Calculated properties

formula	symmetry	functional	remark	result
InSiS3	P-31m	r2SCAN + spin-orbit coupling	-	S_undoped(900 K) with DOS scattering -896 μV/K
orthorhombic Bi2SeS2	Immm	r2SCAN + spin-orbit coupling	The undoped crystal's own electrons and holes change the coefficient by 10 μV/K or more up to 10¹⁹ per cm³ at 600 K and up to 10²⁰ at 900 K, and the second set's often at heavier doping and lower temperature too. Those values, of which some even have their sign reversed, hang on the gap, and on giving electrons and holes the same relaxation time. r2SCAN usually makes a gap too narrow. HSE06 gives these bands a gap of 0.41 eV	S_undoped(300 K) with DOS scattering -143 μV/K; S_undoped(600 K) with DOS scattering -148 μV/K; S_undoped(900 K) with DOS scattering -144 μV/K
tetragonal TiPtO4	I41md	r2SCAN + spin-orbit coupling	The undoped crystal's own electrons and holes change the coefficient by 10 μV/K or more up to 10¹⁹ per cm³ at 900 K, and the second set's often at heavier doping and lower temperature too. Those values hang on the gap, and on giving electrons and holes the same relaxation time. r2SCAN usually makes a gap too narrow. HSE06 gives these bands a gap of 2.34 eV	S_undoped(600 K) with DOS scattering -588 μV/K; S_undoped(900 K) with DOS scattering -412 μV/K
Y2GeTaN5	Cmc21	HSE06 + spin-orbit coupling	-	S_undoped(600 K) with DOS scattering -711 μV/K; S_undoped(900 K) with DOS scattering -544 μV/K
tetragonal SnIn2ZnAs4	I-42m	HSE06 + spin-orbit coupling	-	S_undoped(300 K) with DOS scattering -813 μV/K; S_undoped(600 K) with DOS scattering -387 μV/K; S_undoped(900 K) with DOS scattering -246 μV/K
Zr3Pd4Bi2Sb2	I-42m	r2SCAN + spin-orbit coupling	The undoped crystal's own electrons and holes change the coefficient by 10 μV/K or more up to 10¹⁸ per cm³ at 600 K and up to 10¹⁹ at 900 K, and the second set's often at heavier doping and lower temperature too. Those values, of which some even have their sign reversed, hang on the gap, and on giving electrons and holes the same relaxation time. HSE06 gives these bands a gap of 0.78 eV	S_undoped(600 K) with DOS scattering -301 μV/K; S_undoped(900 K) with DOS scattering -212 μV/K
tetragonal CuAg2SbSe4	I-42m	r2SCAN + spin-orbit coupling	The undoped crystal's own electrons and holes change the coefficient by 10 μV/K or more up to 10²⁰ per cm³ at 300 K, up to 10²¹ at 600 K and up to 10²¹ at 900 K, and the second set's often at heavier doping and lower temperature too. Those values hang on the overlap, and on giving electrons and holes the same relaxation time. r2SCAN can close a real gap	S_undoped(300 K) with DOS scattering -12 μV/K; S_undoped(600 K) with DOS scattering -24 μV/K; S_undoped(900 K) with DOS scattering -26 μV/K
β-TeI	-	r2SCAN + spin-orbit coupling	The undoped crystal's own electrons and holes change the coefficient by 10 μV/K or more up to 10¹⁸ per cm³ at 600 K and up to 10¹⁹ at 900 K, and the second set's often at heavier doping and lower temperature too. Those values, of which some even have their sign reversed, hang on the gap, and on giving electrons and holes the same relaxation time. r2SCAN usually makes a gap too narrow. HSE06 gives these bands a gap of 1.11 eV	S_undoped(600 K) with DOS scattering -623 μV/K; S_undoped(900 K) with DOS scattering -441 μV/K
tetragonal Rh2BaGe2	I4/mmm	HSE06 + spin-orbit coupling	-	S_undoped(300 K) with DOS scattering -1 μV/K; S_undoped(600 K) with DOS scattering 1 μV/K; S_undoped(900 K) with DOS scattering 4 μV/K
orthorhombic BiAgK2	Cmcm	HSE06 + spin-orbit coupling	-	S_undoped(600 K) with DOS scattering -885 μV/K; S_undoped(900 K) with DOS scattering -571 μV/K
tetragonal CeSiO4	I41/amd	r2SCAN + spin-orbit coupling	-	S_undoped(900 K) with DOS scattering 1031 μV/K
trigonal TiSc2Ag2S6	P-31m	r2SCAN + spin-orbit coupling	The undoped crystal's own electrons and holes change the coefficient by 10 μV/K or more up to 10¹⁸ per cm³ at 600 K and up to 10¹⁹ at 900 K, and the second set's often at heavier doping and lower temperature too. Those values hang on the gap, and on giving electrons and holes the same relaxation time. r2SCAN usually makes a gap too narrow. HSE06 gives these bands a gap of 1.23 eV	S_undoped(600 K) with DOS scattering 402 μV/K; S_undoped(900 K) with DOS scattering 289 μV/K